[ωB97X] BeZn₃S₄ (space group R3m) (remark: doubtful: it includes the strain energy of another functional's geometry): ΔE relative to P4̄3m = -275.2 meV/atom